Computed values

SCAN+rVV10 run on CsAlH4 [F-43m] (remark: doubtful) finished: directionally averaged hole effective mass (harmonic mean) = 1.557 m0